DFT results

Within DFT (r2SCAN), SrHfP2 (R-3m, #166) is found to have a shear modulus G of 57 GPa and an elastic modulus of 140 GPa. Within DFT (r2SCAN), Na13Nb4O17 (P-1) is found to have a shear modulus G of 48 GPa. VFe3B4 (Pmm2, #25) was studied in DFT (r2SCAN), where its shear modulus G equals 190 GPa and its elastic modulus equals 455 GPa. Within DFT (PBEsol), dinickel germanide (Ni2Ge) (P-62m, #189) is found to have a shear modulus G of 65 GPa and an elastic modulus of 176 GPa. Within DFT (r2SCAN), AlHf2SbN2 (P6_3/mmc, #194) is found to have a shear modulus G of 87 GPa and an elastic modulus of 226 GPa. Within r²SCAN+D4, AgSbSeS (Pnma) is found to have a shear modulus G of 10 GPa and an elastic modulus of 28 GPa. GdZn3N16H32SeCl7 (Pm, #6) was studied in r²SCAN+rVV10, where its shear modulus G equals 11 GPa and its elastic modulus equals 30 GPa. Within DFT (r2SCAN), NiZr8As4Te8 (R-3m, #166) is found to have a shear modulus G of 37 GPa and an elastic modulus of 91 GPa. Within r²SCAN+U+rVV10, Cu2PoO4 (I4_1/a, #88) is found to have a shear modulus G of 66 GPa and an elastic modulus of 176 GPa. ZnGaAlTeSe3 (P1, #1) was studied in r²SCAN+rVV10, where its shear modulus G equals 26 GPa and its elastic modulus equals 66 GPa. Within r²SCAN+rVV10, niobium dioxyfluoride (NbO2F) (P3_121, #152) is found to have a shear modulus G of 68 GPa and an elastic modulus of 168 GPa. CaBAsO5 (P2_1/c, #14) was studied in DFT (r2SCAN), where its shear modulus G equals 56 GPa and its elastic modulus equals 142 GPa. AgMgAuHfO4 (Pmma, #51) was studied in DFT (r2SCAN), where its shear modulus G equals 44 GPa and its elastic modulus equals 119 GPa. Sc7O3N4 (R-3m, #166) was studied in DFT (r2SCAN), where its shear modulus G equals 148 GPa and its elastic modulus equals 356 GPa. Within DFT (r2SCAN), NaLa2SbO6 (P2_1/c, #14) is found to have a shear modulus G of 55 GPa and an elastic modulus of 140 GPa. Within r²SCAN+rVV10, Sb3Te2S (P-3m1, #164) is found to have a shear modulus G of 20 GPa and an elastic modulus of 49 GPa. Ba2CdS2F2 (P4_2/nmc, #137) was studied in DFT (r2SCAN), where its shear modulus G equals 27 GPa and its elastic modulus equals 69 GPa. K3Mg2Cl7 (I4/mmm, #139) was studied in r²SCAN+rVV10, where its shear modulus G equals 15 GPa and its elastic modulus equals 39 GPa. NiAl2TiO6 (R3, #146) was studied in r²SCAN+U, where its shear modulus G equals 124 GPa and its elastic modulus equals 315 GPa. YCo3B2 (P6/mmm) was studied in DFT (r2SCAN), where its shear modulus G equals 139 GPa and its elastic modulus equals 341 GPa. Ti6C2N3 (C2/m) was studied in DFT (r2SCAN), where its shear modulus G equals 163 GPa and its elastic modulus equals 395 GPa. Within DFT (r2SCAN), LiLa4Cu3O4Se4 (P-42m, #111) is found to have a shear modulus G of 39 GPa and an elastic modulus of 100 GPa. Within DFT (PBEsol), Ta4C2As (P63/mmc) is found to have a shear modulus G of 147 GPa and an elastic modulus of 369 GPa. Within r²SCAN+U+rVV10, vanadium dioxyfluoride (VO2F) (P2_1/c, #14) is found to have a shear modulus G of 52 GPa and an elastic modulus of 114 GPa. Within r²SCAN+rVV10, Ca2TiO4 (I4/mmm) is found to have a shear modulus G of 93 GPa and an elastic modulus of 234 GPa. Cr2GeC (R-3m) was studied in DFT (r2SCAN), where its shear modulus G equals 82 GPa and its elastic modulus equals 205 GPa. Experimentally, Cr2GeC (211 MAX phase, P63/mmc) has a shear modulus of 80 GPa and a Young's modulus of 208 GPa. LaCuTe2 (Pnma, #62) was studied in r²SCAN+rVV10, where its shear modulus G equals 11 GPa and its elastic modulus equals 30 GPa. Within DFT (r2SCAN), CoMn3MoN5 (P63mc) is found to have a shear modulus G of 108 GPa and an elastic modulus of 284 GPa. Within DFT (r2SCAN), Ba2Sc2O5 (P4/mmm, #123) is found to have a shear modulus G of 50 GPa and an elastic modulus of 132 GPa. indium (In) (Cmcm, #63) was studied in r²SCAN+rVV10, where its shear modulus G equals 12 GPa and its elastic modulus equals 32 GPa. Experiment gives In (A6 (tetragonal), I4/mmm) a shear modulus of 3.63 GPa. Experiment gives In (tetragonal, I4/mmm) a Young's modulus of 10.5 GPa. Within DFT (r2SCAN), Ta3C2 (P6_3/mmc, #194) is found to have a shear modulus G of 166 GPa and an elastic modulus of 418 GPa. Within DFT (r2SCAN), MgMn3Au2Te12 (Pm, #6) is found to have a shear modulus G of 17 GPa and an elastic modulus of 44 GPa.